Calculated properties

Calculations on NaMgAlO$_3$ (C2/m, No. 12) with DFT (r2SCAN) yield a calculated bandgap energy of 5.7 eV.